Simulation summary

zinc-blende InP (F-43m), S on P's site next to a vacancy of In, charge 0, spin 1, about Cs symmetry by DD-PBE0 on HSE06 geometries (remark: the ground state is unsure) => net spin on all the In atoms 0.09 electrons, net spin on all the P atoms 1.90 electrons, net spin on all the S atoms 0.01 electrons